| Formula | Space group | Case | Theory | Calculated band gap [eV] |
|---|---|---|---|---|
| monoclinic Ni2Pt | C2/m | (010) slab, 5.5 Å film | HSE06 | 0.00 |